Relaxed structures from a DFT study of an O vacancy near the interface of amorphous Al2O3 on monolayer MoS2

They can include metastable forms and reference structures, such as a clean host or a free molecule. Learned potentials proposed many of the starting structures, and made any amorphous part.

A reaction's end (Al60H10Mo16O93S32), relaxed in r2SCAN+rVV10:
211
Lattice="12.6898 0 0 0 10.9897 0 0 0 19.6064" pbc="T T T"
S 0.748 6.967 1.547
S 3.925 6.955 1.546
S 3.914 1.469 1.565
S 7.091 1.468 1.569
S 10.265 1.467 1.575
S 2.332 4.215 1.584
S 5.503 4.208 1.561
S 8.678 4.212 1.562
S 11.859 4.216 1.56
S 7.091 6.96 1.56
S 10.253 6.973 1.56
S 2.333 9.71 1.563
S 5.508 9.712 1.559
S 8.677 9.713 1.566
S 11.817 9.704 1.591
S 0.727 1.474 1.652
Mo 11.835 0.542 3.148
Mo 2.341 0.55 3.133
Mo 5.501 0.552 3.123
Mo 8.673 0.551 3.128
Mo 3.921 3.299 3.13
Mo 7.091 3.302 3.125
Mo 10.269 3.31 3.125
Mo 5.503 6.039 3.115
Mo 8.678 6.043 3.117
Mo 2.337 6.056 3.112
Mo 11.851 6.057 3.105
Mo 0.734 8.789 3.115
Mo 3.93 8.781 3.109
Mo 7.093 8.797 3.118
Mo 10.25 8.794 3.139
Mo 0.747 3.322 3.156
S 2.337 9.676 4.649
S 0.741 1.469 4.699
S 3.921 1.464 4.684
S 7.086 1.47 4.686
S 10.261 1.479 4.684
S 2.344 4.243 4.69
S 5.505 4.215 4.684
S 8.68 4.217 4.686
S 11.848 4.253 4.667
S 0.745 6.963 4.673
S 3.924 6.958 4.673
S 7.087 6.961 4.668
S 10.261 6.957 4.678
S 5.504 9.706 4.675
S 8.666 9.711 4.694
S 11.847 9.696 4.696
H 2.031 10.861 6.519
H 8.297 6.957 6.773
H 8.731 1.597 6.95
O 11.301 3.538 7.304
H 3.16 2.289 7.373
O 2.19 2.619 7.397
O 2.222 10.969 7.46
O 11.619 6.558 7.744
O 8.497 6.884 7.719
O 10.515 9.149 7.674
O 12.223 0.683 7.791
O 9.249 1.579 7.758
O 4.657 2.035 7.83
O 0.706 8.917 7.823
Al 11.016 2.02 8.021
O 6.628 4.551 8.014
O 3.846 4.795 8.054
O 1.034 5.348 8.09
O 2.701 7.529 8.068
Al 11.976 4.843 8.188
Al 10.197 7.549 8.195
Al 2.561 9.33 8.235
Al 11.958 9.903 8.209
Al 1.197 1.351 8.269
Al 0.706 7.16 8.287
O 4.587 9.878 8.32
Al 5.228 3.608 8.416
Al 2.198 4.088 8.431
Al 7.096 6.073 8.611
O 5.59 7.134 8.563
Al 5.119 0.596 8.727
Al 3.919 6.437 8.682
O 6.766 1.131 9.204
O 0.43 2.801 9.243
Al 5.521 8.737 9.343
Al 8.538 1.498 9.431
O 2.095 1.032 9.762
O 10.584 2.015 9.758
O 11.534 4.794 9.91
O 10.071 7.257 9.907
O 0.187 7.437 10.024
O 2.385 9.413 9.994
O 12.024 10.023 10.018
O 2.659 3.781 10.102
O 9.271 0.057 10.195
O 5.23 3.456 10.218
O 6.883 9.382 10.184
O 7.562 6.229 10.317
O 4.705 0.491 10.512
O 3.594 6.237 10.455
Al 1.62 2.503 10.658
O 7.953 2.644 10.666
Al 11.733 3.118 10.694
Al 11.508 6.396 10.72
Al 11.009 0.309 10.795
Al 0.762 9.067 10.775
Al 6.152 1.963 10.873
O 4.694 8.57 10.894
Al 2.882 10.979 10.959
Al 3.954 4.536 11.095
Al 8.135 10.132 11.116
Al 8.895 7.194 11.316
O 12.311 1.346 11.43
Al 3.336 7.668 11.555
Al 5.511 10.031 11.722
H 1.26 10.45 11.668
O 0.512 3.397 11.821
Al 6.769 5.689 11.786
O 9.102 8.879 11.883
O 6.954 0.246 11.982
Al 8.767 3.204 12.085
O 10.497 3.558 12.059
O 10.208 6.298 12.103
O 1.64 8.034 12.126
O 2.466 1.723 12.183
O 5.234 5.079 12.3
O 12.531 5.822 12.255
O 3.775 10.294 12.444
H 11.816 8.485 12.47
O 10.522 10.859 12.546
O 5.775 2.347 12.632
O 2.832 4.447 12.615
O 7.612 4.384 12.696
O 7.682 6.865 12.743
Al 0.606 1.669 12.904
Al 0.961 4.522 13.103
Al 10.87 4.996 13.089
Al 10.411 9.187 13.14
O 8.716 1.868 13.209
Al 0.522 7.174 13.188
O 6.127 9.125 13.191
O 3.904 7.242 13.264
Al 6.983 1.325 13.628
Al 3.102 2.783 13.617
Al 10.224 1.14 13.71
Al 5.994 3.886 13.696
Al 2.985 10.921 13.84
O 1.257 0.195 13.862
Al 3.388 5.673 13.975
O 11.88 1.669 14.134
Al 8.005 5.798 14.115
O 1.557 5.948 14.131
Al 4.766 8.533 14.124
O 1.379 2.975 14.169
O 12.106 4.48 14.325
O 9.54 4.885 14.308
O 4.249 3.958 14.492
O 9.339 8.69 14.54
O 3.65 1.364 14.64
O 12.132 7.291 14.632
O 6.845 0.006 14.822
O 6.788 2.697 14.834
O 6.445 5.329 14.806
Al 7.333 9.23 14.765
O 3.493 9.589 14.927
O 11.578 9.847 14.902
Al 0.1 0.098 15.142
O 9.673 0.539 15.236
Al 12.495 2.95 15.411
O 5.87 8.346 15.487
Al 12.631 5.758 15.693
O 3.587 5.981 15.794
O 8.309 6.638 15.756
Al 9.917 7.27 15.859
Al 9.793 4.462 16.038
Al 12.441 8.477 15.986
Al 9.919 9.92 16.061
O 0.371 1.416 16.313
O 10.696 2.947 16.255
Al 4.304 4.424 16.263
O 0.999 9.752 16.252
Al 3.977 1.52 16.392
O 10.88 5.825 16.372
O 0.555 4.237 16.516
Al 2.747 9.63 16.512
O 8.135 9.708 16.451
Al 6.916 2.841 16.6
Al 6.958 5.592 16.605
O 0.871 7.098 16.645
Al 6.959 0.114 16.665
Al 9.747 1.522 16.696
O 3.236 3.093 16.798
O 8.227 4.225 16.794
O 10.801 8.464 16.792
O 5.629 1.41 16.89
O 5.794 4.172 17.062
Al 2.559 6.708 17.091
O 2.906 0.298 17.204
O 8.057 1.531 17.165
Al 5.435 8.174 17.182
O 3.518 8.249 17.327
O 10.485 0.118 17.492
Al 1.871 3.911 17.625
Al 1.261 0.878 17.707
O 6.19 6.748 17.676
O 5.832 9.883 17.69
H 11.227 10.981 18.108
O 2.573 5.37 18.177
H 5.292 10.334 18.348
O 1.429 2.458 18.575
O 0.307 10.906 18.773
H 0.433 9.964 18.895
H 1.061 2.444 19.475

A reaction's end (Al60H10Mo16O93S32), relaxed in r2SCAN+rVV10:
211
Lattice="12.6898 0 0 0 10.9897 0 0 0 19.6064" pbc="T T T"
S 3.721 1.619 1.536
S 6.891 1.618 1.536
S 10.063 1.616 1.539
S 5.303 4.359 1.534
S 8.476 4.363 1.529
S 11.66 4.363 1.528
S 0.553 7.112 1.513
S 3.73 7.103 1.525
S 6.891 7.109 1.536
S 10.054 7.12 1.526
S 2.149 9.853 1.539
S 5.31 9.858 1.535
S 8.476 9.859 1.534
S 11.621 9.855 1.549
S 0.523 1.628 1.615
S 2.128 4.36 1.561
Mo 2.141 0.701 3.097
Mo 5.306 0.701 3.094
Mo 8.474 0.699 3.093
Mo 11.637 0.69 3.111
Mo 3.722 3.446 3.103
Mo 6.893 3.449 3.095
Mo 0.543 3.469 3.13
Mo 10.068 3.459 3.09
Mo 2.139 6.201 3.086
Mo 5.306 6.187 3.093
Mo 8.479 6.192 3.087
Mo 11.652 6.204 3.07
Mo 0.536 8.938 3.077
Mo 3.734 8.928 3.089
Mo 6.896 8.944 3.094
Mo 10.055 8.943 3.103
S 10.061 1.628 4.644
S 11.641 4.404 4.637
S 0.546 7.113 4.638
S 6.894 7.108 4.647
S 10.068 7.108 4.642
S 2.13 9.832 4.612
S 0.544 1.614 4.669
S 3.723 1.609 4.65
S 6.891 1.618 4.655
S 2.143 4.386 4.665
S 5.308 4.359 4.658
S 8.482 4.364 4.654
S 3.724 7.104 4.652
S 11.651 9.846 4.659
S 5.308 9.857 4.652
S 8.474 9.861 4.661
H 1.942 10.736 6.572
H 8.282 7.011 6.754
H 8.801 1.634 6.949
H 3.17 2.301 7.33
O 11.352 3.492 7.279
O 2.207 2.631 7.375
O 2.21 10.95 7.478
O 11.626 6.527 7.691
O 8.488 6.901 7.694
O 10.524 9.12 7.65
O 12.262 0.655 7.797
O 9.308 1.557 7.76
O 4.692 2.053 7.784
O 0.712 8.896 7.852
Al 11.067 1.99 8.026
O 6.634 4.57 7.976
O 1.054 5.333 8.037
O 3.864 4.821 8.05
Al 11.993 4.821 8.149
Al 10.209 7.516 8.165
Al 11.957 9.882 8.196
Al 1.236 1.352 8.26
Al 0.715 7.128 8.252
O 2.702 7.579 8.252
Al 5.247 3.622 8.392
Al 2.231 4.097 8.413
Al 2.512 9.384 8.397
O 4.525 9.911 8.395
Al 7.096 6.086 8.587
O 5.591 7.155 8.568
Al 5.168 0.624 8.68
Al 3.936 6.44 8.737
O 6.824 1.106 9.137
O 0.455 2.779 9.24
Al 8.57 1.447 9.414
Al 5.477 8.742 9.362
O 2.221 1.114 9.723
O 10.656 1.942 9.773
O 11.551 4.739 9.873
O 10.081 7.184 9.869
O 0.183 7.306 9.976
O 12.006 9.947 9.998
O 2.67 3.823 10.1
O 9.295 0.013 10.184
O 5.26 3.441 10.192
O 6.828 9.369 10.232
O 2.185 9.642 10.165
O 7.559 6.192 10.293
O 4.811 0.583 10.476
O 3.669 6.207 10.501
Al 1.65 2.525 10.644
O 7.996 2.591 10.656
Al 11.777 3.088 10.673
Al 11.484 6.319 10.719
Al 11.052 0.273 10.787
Al 0.629 8.861 10.768
Al 3.101 0.178 10.931
Al 6.191 1.952 10.858
O 4.591 8.601 10.884
Al 3.998 4.512 11.112
Al 8.159 10.088 11.105
Al 8.9 7.113 11.276
O 12.458 1.241 11.403
Al 3.353 7.591 11.628
Al 5.574 9.967 11.746
O 0.538 3.364 11.828
Al 6.826 5.609 11.779
O 9.112 8.799 11.801
O 6.998 0.194 11.992
O 10.56 3.45 12.046
O 10.155 6.124 12.038
H 0.604 10.292 11.981
O 2.539 1.72 12.129
Al 8.827 3.119 12.087
O 1.645 7.943 12.098
O 5.298 5.01 12.296
O 12.499 5.76 12.268
H 0.165 9.74 12.315
O 3.843 10.391 12.412
O 10.601 10.761 12.518
O 5.835 2.308 12.625
O 2.852 4.453 12.634
O 7.685 4.317 12.687
O 7.717 6.801 12.728
Al 0.666 1.677 12.909
Al 10.523 9.001 12.967
Al 0.976 4.524 13.11
Al 10.911 4.896 13.076
Al 0.292 7.27 13.129
O 8.794 1.773 13.198
O 6.166 9.047 13.173
O 3.942 7.194 13.312
Al 7.049 1.264 13.624
Al 3.167 2.767 13.624
Al 10.301 1.019 13.712
Al 6.061 3.846 13.697
O 1.385 0.158 13.818
Al 3.118 10.886 13.883
Al 3.335 5.66 14.028
O 11.963 1.59 14.126
O 1.446 2.931 14.148
Al 8.102 5.748 14.1
O 1.508 5.946 14.166
Al 4.89 8.429 14.173
O 12.155 4.391 14.32
O 9.615 4.791 14.312
O 4.308 3.94 14.484
O 9.447 8.692 14.474
O 3.73 1.354 14.654
O 12.04 7.207 14.732
O 6.854 2.642 14.825
O 6.546 5.283 14.81
Al 7.5 9.165 14.783
O 6.932 10.922 14.811
O 3.646 9.551 14.934
O 11.721 9.835 15.047
Al 0.254 0.052 15.149
O 9.758 0.475 15.249
Al 12.565 2.895 15.42
O 6.018 8.271 15.499
Al 0.045 5.702 15.685
O 8.473 6.598 15.706
O 3.629 5.933 15.818
Al 10.141 7.171 15.773
Al 9.899 4.386 16.048
Al 12.53 8.454 16.052
Al 10.037 9.845 16.055
Al 4.415 4.395 16.248
O 0.516 1.377 16.3
O 10.8 2.867 16.27
O 1.167 9.702 16.264
Al 4.084 1.501 16.408
O 10.996 5.704 16.423
O 0.669 4.18 16.499
Al 2.902 9.588 16.532
O 8.242 9.658 16.453
Al 7.013 2.795 16.594
Al 7.096 5.551 16.594
Al 7.066 0.062 16.653
Al 9.843 1.446 16.707
O 0.959 7.069 16.651
O 3.35 3.073 16.815
O 8.326 4.168 16.791
O 10.872 8.386 16.822
O 5.733 1.361 16.888
O 5.898 4.135 17.052
Al 2.634 6.678 17.13
O 3.037 0.262 17.219
O 8.15 1.484 17.159
Al 5.58 8.119 17.198
O 3.652 8.193 17.338
O 10.555 0.057 17.533
Al 1.97 3.877 17.628
Al 1.383 0.833 17.707
O 6.338 6.694 17.684
O 5.944 9.834 17.694
H 11.329 10.935 18.111
O 2.628 5.345 18.218
H 5.408 10.283 18.357
O 1.55 2.414 18.579
O 0.402 10.883 18.768
H 0.538 9.947 18.918
H 1.065 2.413 19.425

A reaction's end (Al60H10Mo16O93S32), relaxed in r2SCAN+rVV10:
211
Lattice="12.6898 0 0 0 10.9897 0 0 0 19.6064" pbc="T T T"
S 3.652 1.522 1.489
S 6.824 1.523 1.496
S 9.987 1.521 1.508
S 2.053 4.271 1.499
S 5.238 4.269 1.49
S 8.405 4.27 1.498
S 11.579 4.27 1.49
S 0.471 7.022 1.471
S 3.663 7.014 1.479
S 6.824 7.016 1.501
S 9.98 7.028 1.498
S 2.075 9.761 1.494
S 5.242 9.762 1.495
S 8.405 9.765 1.505
S 11.541 9.766 1.515
S 0.442 1.53 1.576
Mo 5.235 0.608 3.05
Mo 3.65 3.356 3.049
Mo 2.065 6.113 3.033
Mo 11.578 6.108 3.038
Mo 0.461 8.848 3.034
Mo 3.661 8.838 3.045
Mo 2.07 0.609 3.052
Mo 8.4 0.607 3.064
Mo 11.559 0.599 3.081
Mo 0.47 3.377 3.079
Mo 6.819 3.354 3.057
Mo 9.994 3.361 3.057
Mo 5.236 6.096 3.053
Mo 8.405 6.099 3.058
Mo 6.824 8.849 3.061
Mo 9.982 8.851 3.075
S 0.476 1.528 4.627
S 3.655 1.522 4.6
S 6.813 1.524 4.618
S 9.982 1.532 4.625
S 2.07 4.298 4.607
S 5.23 4.265 4.614
S 8.405 4.267 4.62
S 11.572 4.301 4.601
S 0.479 7.021 4.594
S 3.648 7.011 4.605
S 6.818 7.014 4.617
S 9.996 7.013 4.614
S 2.055 9.74 4.565
S 5.232 9.766 4.612
S 8.398 9.768 4.631
S 11.583 9.754 4.626
H 2.04 10.681 6.473
H 8.378 6.966 6.812
H 3.325 2.386 7.243
H 9.319 2.422 7.273
O 2.351 2.676 7.271
O 2.366 10.943 7.348
O 11.376 3.627 7.374
O 11.695 6.654 7.716
O 10.58 9.201 7.703
O 4.812 2.095 7.778
O 8.563 6.928 7.762
O 12.411 0.689 7.871
O 0.801 8.964 7.888
O 9.607 1.825 7.972
Al 1.444 1.349 8.135
O 6.718 4.6 8.065
O 3.905 4.819 8.098
O 1.12 5.403 8.062
Al 12.049 4.971 8.165
Al 10.264 7.605 8.229
Al 12.03 9.943 8.229
Al 11.469 2.186 8.324
Al 0.802 7.199 8.272
O 2.796 7.625 8.255
Al 5.311 3.658 8.426
Al 2.228 4.073 8.43
Al 2.649 9.435 8.356
O 4.654 9.966 8.368
O 5.674 7.179 8.561
Al 5.269 0.68 8.694
Al 7.174 6.12 8.673
Al 4.012 6.454 8.734
O 0.565 2.794 9.037
O 6.912 1.206 9.177
Al 5.621 8.792 9.313
Al 8.631 1.558 9.44
O 2.406 1.172 9.61
O 11.626 4.925 9.916
O 10.12 7.255 9.932
O 0.249 7.382 9.998
O 12.078 9.943 10.045
O 10.999 2.075 10.095
O 2.615 3.782 10.126
O 2.302 9.732 10.104
O 9.45 0.165 10.159
O 5.298 3.464 10.234
O 6.963 9.455 10.185
O 7.587 6.275 10.399
O 4.92 0.602 10.497
O 3.731 6.201 10.494
Al 1.551 2.404 10.6
O 8.104 2.694 10.718
Al 0.776 8.95 10.678
Al 11.289 0.367 10.848
Al 11.552 6.493 10.816
O 4.735 8.629 10.816
Al 3.177 0.247 10.913
Al 6.281 2.001 10.905
Al 11.655 3.491 10.917
Al 3.988 4.467 11.089
Al 8.291 10.217 11.052
O 0.277 0.939 11.366
Al 8.943 7.239 11.37
Al 3.483 7.653 11.541
Al 5.657 10.036 11.707
O 0.481 3.31 11.839
O 9.203 8.938 11.808
Al 6.816 5.721 11.893
O 7.097 0.273 11.984
O 1.779 8.071 11.962
O 2.623 1.678 12.127
Al 8.852 3.267 12.19
O 10.529 3.798 12.227
O 10.282 6.417 12.193
O 12.618 5.855 12.338
O 5.268 5.08 12.396
H 11.91 8.47 12.402
O 3.894 10.36 12.361
O 10.662 10.924 12.498
O 2.938 4.299 12.593
O 5.896 2.363 12.661
O 7.68 4.42 12.776
O 7.759 6.9 12.823
Al 0.799 1.561 12.924
Al 1.057 4.444 13.147
Al 10.479 9.234 13.125
Al 0.837 7.181 13.194
O 4.015 7.235 13.201
O 6.183 9.128 13.167
O 8.83 1.896 13.273
Al 11.007 5.272 13.35
Al 3.256 2.721 13.61
Al 7.083 1.322 13.663
O 1.391 0.049 13.806
Al 10.304 1.099 13.752
Al 6.091 3.878 13.796
Al 3.126 10.838 13.813
Al 3.618 5.582 13.869
O 1.771 5.875 14.009
O 11.995 1.586 14.055
O 1.501 2.861 14.143
Al 4.882 8.458 14.122
Al 8.115 5.864 14.225
H 0.936 8.294 14.336
O 12.231 4.374 14.41
O 9.239 8.922 14.41
O 4.339 3.896 14.544
O 9.633 4.91 14.479
O 3.781 1.274 14.601
Al 7.43 9.241 14.733
O 11.657 9.676 14.693
O 11.622 6.825 14.788
O 6.893 10.988 14.835
O 6.883 2.672 14.887
O 6.563 5.336 14.868
O 3.583 9.497 14.877
Al 0.182 10.899 15.062
O 9.802 0.421 15.249
Al 12.546 2.788 15.403
O 5.985 8.29 15.464
O 3.787 6.018 15.647
Al 12.507 8.287 15.679
Al 12.518 5.511 15.916
O 8.46 6.658 15.858
Al 10.175 6.94 16.03
Al 9.88 9.747 16.027
O 0.405 1.238 16.248
O 10.723 2.771 16.235
Al 9.792 4.269 16.167
O 1.001 9.636 16.249
Al 4.053 1.4 16.359
Al 4.234 4.427 16.398
Al 2.765 9.52 16.434
O 0.886 6.888 16.513
O 8.138 9.667 16.503
O 0.569 4.013 16.61
Al 6.992 0.056 16.688
Al 9.793 1.35 16.733
Al 6.928 2.788 16.66
O 3.275 2.919 16.742
Al 6.993 5.545 16.664
O 10.903 8.378 16.697
O 10.905 5.493 16.796
O 5.681 1.35 16.928
O 8.221 4.158 16.898
Al 2.627 6.615 16.861
O 2.958 0.167 17.129
O 5.791 4.13 17.076
Al 5.477 8.114 17.141
O 8.105 1.466 17.178
O 3.525 8.148 17.25
O 10.485 10.936 17.537
Al 1.294 0.677 17.641
Al 1.95 3.686 17.602
O 6.215 6.71 17.709
O 5.809 9.822 17.666
O 2.86 5.155 17.81
H 11.249 10.814 18.121
H 5.241 10.263 18.305
O 1.524 2.239 18.559
H 0.329 9.789 18.645
O 0.372 10.74 18.772
H 1.004 2.23 19.386

A reaction's end (Al60H10Mo16O93S32), relaxed in HSE06+D3(BJ):
211
Lattice="12.6898 0 0 0 10.9897 0 0 0 19.6064" pbc="T T T"
S 0.508 1.702 1.645
S 3.705 1.69 1.579
S 6.873 1.688 1.579
S 10.045 1.686 1.583
S 2.109 4.43 1.603
S 5.285 4.429 1.579
S 8.459 4.432 1.575
S 11.641 4.433 1.576
S 0.535 7.179 1.563
S 3.71 7.171 1.574
S 6.872 7.177 1.582
S 10.037 7.188 1.574
S 2.13 9.921 1.585
S 5.293 9.926 1.579
S 8.458 9.927 1.579
S 11.604 9.925 1.593
Mo 2.122 0.774 3.117
Mo 5.287 0.77 3.117
Mo 8.456 0.768 3.116
Mo 11.622 0.761 3.131
Mo 3.703 3.516 3.126
Mo 6.874 3.518 3.12
Mo 10.05 3.528 3.116
Mo 2.119 6.269 3.114
Mo 5.287 6.256 3.121
Mo 8.461 6.261 3.113
Mo 11.634 6.272 3.1
Mo 0.517 9.007 3.104
Mo 3.716 8.998 3.114
Mo 6.878 9.013 3.119
Mo 10.038 9.013 3.128
Mo 0.525 3.537 3.152
S 10.042 1.695 4.646
S 11.623 4.469 4.646
S 0.527 7.182 4.645
S 10.05 7.176 4.648
S 2.111 9.908 4.613
S 0.526 1.683 4.667
S 3.704 1.679 4.651
S 6.872 1.686 4.658
S 5.289 4.427 4.661
S 8.463 4.432 4.658
S 2.123 4.451 4.669
S 3.704 7.174 4.658
S 6.876 7.178 4.653
S 5.29 9.928 4.656
S 8.456 9.931 4.665
S 11.633 9.918 4.661
H 1.97 10.712 6.589
H 8.283 7.003 6.769
H 8.837 1.653 6.965
O 11.372 3.466 7.292
H 3.179 2.283 7.356
O 2.22 2.605 7.395
O 2.208 10.918 7.5
O 11.635 6.496 7.703
O 8.489 6.881 7.704
O 10.542 9.086 7.665
O 12.274 0.631 7.816
O 9.329 1.548 7.778
O 4.702 2.035 7.798
O 0.716 8.866 7.871
Al 11.091 1.973 8.049
O 6.623 4.56 7.987
O 3.861 4.8 8.072
O 1.06 5.309 8.056
Al 12.005 4.794 8.162
Al 10.221 7.486 8.175
Al 11.966 9.856 8.21
Al 1.246 1.328 8.275
Al 0.716 7.1 8.271
O 2.703 7.557 8.271
Al 5.246 3.604 8.406
Al 2.231 4.07 8.434
Al 2.501 9.356 8.417
O 4.532 9.898 8.398
Al 7.093 6.07 8.596
O 5.587 7.137 8.58
Al 5.173 0.607 8.691
Al 3.935 6.418 8.754
O 6.827 1.088 9.145
O 0.469 2.757 9.248
Al 8.573 1.42 9.419
Al 5.468 8.726 9.366
O 2.227 1.091 9.736
O 10.677 1.911 9.79
O 11.56 4.709 9.88
O 10.085 7.145 9.872
O 0.178 7.28 9.986
O 12.01 9.926 10.008
O 2.676 3.795 10.115
O 5.263 3.417 10.199
O 6.816 9.356 10.232
O 2.177 9.623 10.178
O 9.3 10.981 10.183
O 7.559 6.173 10.297
O 4.817 0.557 10.482
O 3.668 6.186 10.514
O 8.01 2.572 10.649
Al 1.656 2.497 10.656
Al 11.79 3.063 10.682
Al 11.484 6.29 10.722
Al 11.062 0.255 10.789
Al 0.621 8.833 10.776
Al 3.108 0.151 10.932
Al 6.207 1.933 10.854
O 4.581 8.586 10.881
Al 4.004 4.489 11.115
Al 8.16 10.064 11.096
Al 8.906 7.084 11.278
O 12.474 1.219 11.407
Al 3.348 7.576 11.627
Al 5.578 9.959 11.728
O 0.545 3.338 11.832
Al 6.832 5.586 11.779
O 9.114 8.774 11.785
H 0.588 10.318 11.931
O 7.009 0.176 11.979
O 10.568 3.426 12.04
O 10.164 6.102 12.041
O 2.546 1.698 12.136
Al 8.838 3.096 12.081
O 1.64 7.924 12.095
O 5.305 4.989 12.29
O 12.501 5.727 12.261
H 0.233 9.759 12.323
O 3.847 10.372 12.408
O 10.611 10.733 12.505
O 5.857 2.286 12.611
O 2.856 4.427 12.633
O 7.694 4.293 12.672
O 7.727 6.773 12.722
Al 0.674 1.66 12.913
Al 10.533 8.972 12.943
Al 0.979 4.5 13.109
Al 10.92 4.868 13.065
Al 0.285 7.24 13.111
O 6.171 9.033 13.148
O 8.81 1.747 13.182
O 3.94 7.18 13.304
Al 7.066 1.246 13.601
Al 3.162 2.751 13.62
Al 10.314 0.991 13.694
Al 6.07 3.817 13.679
O 1.386 0.143 13.81
Al 3.117 10.882 13.867
Al 3.336 5.639 14.009
O 11.967 1.568 14.116
O 1.446 2.912 14.144
Al 8.115 5.709 14.081
O 1.51 5.924 14.146
Al 4.887 8.43 14.142
O 12.159 4.367 14.309
O 9.623 4.751 14.29
O 9.452 8.668 14.448
O 4.319 3.912 14.464
O 3.729 1.342 14.642
O 12.037 7.181 14.71
Al 7.499 9.151 14.75
O 6.866 2.617 14.801
O 6.558 5.251 14.788
O 6.938 10.903 14.779
O 3.648 9.546 14.911
O 11.728 9.811 15.023
Al 0.257 0.028 15.138
O 9.765 0.449 15.223
Al 12.561 2.872 15.409
O 6.018 8.259 15.461
Al 0.044 5.678 15.664
O 8.49 6.559 15.677
Al 10.15 7.146 15.737
O 3.627 5.896 15.794
Al 9.901 4.364 16.026
Al 12.53 8.43 16.024
Al 10.037 9.816 16.018
Al 4.426 4.368 16.218
O 1.167 9.676 16.235
O 0.512 1.354 16.287
O 10.796 2.842 16.252
Al 4.086 1.48 16.39
O 10.998 5.68 16.398
O 8.242 9.638 16.413
O 0.668 4.156 16.481
Al 2.898 9.569 16.502
Al 7.069 0.04 16.615
Al 7.018 2.769 16.564
Al 7.103 5.52 16.562
O 0.958 7.046 16.618
Al 9.842 1.417 16.678
O 3.359 3.055 16.797
O 8.33 4.141 16.768
O 10.871 8.36 16.788
O 5.736 1.334 16.859
O 5.905 4.107 17.025
O 8.15 1.458 17.126
Al 2.631 6.652 17.094
O 3.031 0.243 17.196
Al 5.582 8.094 17.154
O 3.649 8.169 17.294
O 10.549 0.031 17.505
Al 1.976 3.861 17.6
O 6.338 6.671 17.634
Al 1.385 0.823 17.691
O 5.952 9.8 17.664
H 11.325 10.91 18.074
O 2.618 5.33 18.19
H 5.444 10.235 18.351
O 1.564 2.404 18.562
O 0.393 10.887 18.746
H 0.585 9.992 19.01
H 1.077 2.407 19.401
